DFT results

formula, symmetry, functional, result
NiRuIrPt, P4mm, r2SCAN, bulk elastic modulus 286 GPa
orthorhombic F4MgSn, #36, r2SCAN, electron effective mass m_e* along the c direction 0.56 m_e; effective mass of electrons along the crystallographic b axis 0.88 m_e; m_e*[100] 1.0 m_e
rhombohedral As2HfSc, #166, r2SCAN, E_F-referenced center of mass of the occupied As 4p partial DOS -3.84 eV
monoclinic Ba2In2Mg3, #12, r2SCAN, saturation magnetization 0.019 T; spin polarisation at the Fermi level 16 %
tetragonal Au3V, #123, r2SCAN, calculated E_gap with SO coupling 0.00 eV
tetragonal CrPd6Sb, #123, r2SCAN, bulk resistivity times mean free path along the axis where the product is largest 18.9 ×10⁻¹⁶ Ω m²
triclinic Li7Nb8O24, #1, r2SCAN, elastic constant C44 63.8 GPa; elastic constant C55 68.9 GPa; elastic constant C66 72.2 GPa; elastic constant C14 4.6 GPa; elastic constant C15 -3.6 GPa; elastic constant C16 -7.5 GPa
tetragonal Ir2RuW3, #123, r2SCAN, DOS at the Fermi level (SOC included) 0.60 per eV per atom; cohesive energy including spin-orbit coupling 7.10 eV per atom
triclinic RhRuTe6, #2, r2SCAN+rVV10, NN Ru–Te separation 2.62 Å; NN Rh–Te separation 2.64 Å
SnBi3Sb4, Amm2, r2SCAN+rVV10, electron occupation of the 5s subshell per tin atom 1.6; E_F-referenced center of mass of the occupied Sn 5s partial DOS -6.84 eV; electron occupation of the 5p subshell per tin atom 2.4; E_F-referenced center of mass of the occupied Sn 5p partial DOS -3.16 eV; electron occupation of the 6s subshell per bismuth atom 1.9; E_F-referenced center of mass of the occupied Bi 6s partial DOS -10.92 eV
Li6HfZr2N6, P-31m, r2SCAN, cohesive energy including spin-orbit coupling 5.02 eV per atom
tetragonal Mn2Na2OSe2, #139, r2SCAN, hole effective mass in the ab plane 0.72 m_e; effective mass of holes in the c direction 43 m_e
C2H4N8O2Zn, C2/c, r2SCAN+rVV10, bulk/shear modulus ratio 3.60; v_l 4.66 km s⁻¹; shear sound velocity 2.10 km s⁻¹; Debye velocity 2.37 km s⁻¹; Debye temperature 330 K; κ_min 1.1 W/mK
La2Rh2CuGe3, Amm2, r2SCAN, electric field gradient (EFG) V_zz at copper nuclei 7.64 ×10²¹ V/m²; copper electric field gradient (EFG) asymmetry parameter 0.25; absolute value of eQV_zz/h at the copper nucleus 40.6 MHz; highest Cu NQR frequency 20.5 MHz
orthorhombic In2ScY3, #65, r2SCAN, electron occupation of the 4d subshell per yttrium atom 2.1; E_F-referenced center of mass of the occupied Y 4d partial DOS -1.38 eV; electron occupation of the 3d subshell per scandium atom 1.6; E_F-referenced center of mass of the occupied Sc 3d partial DOS -0.90 eV; electron occupation of the 5s subshell per indium atom 1.2; E_F-referenced center of mass of the occupied In 5s partial DOS -5.60 eV
triclinic LiO6UV, #2, r2SCAN, density-of-states mass of conduction electrons 25 m_e; effective conduction band density of states (300 K) 3.2e+21 per cm³; energy separation between the two lowest conduction bands 0.04 eV; m_h* 3.6 m_e; valence-band density-of-states effective mass 3.8 m_e; effective valence band density of states (300 K) 1.9e+20 per cm³